Calculated properties

| formula | space group | functional | DOS at the Fermi level [per eV per atom] |
|---|---|---|---|
| triclinic CaAsP2 | P-1, #2 | DFT-r2SCAN | 0.006 |